r2SCAN meta-GGA run on Ag impurity diffusion in bulk bcc-Mo (remark: this method missed its lab check) finished: energy barrier for migration of the pair formed by Ag on a Mo site and a Mo vacancy = 1.39 eV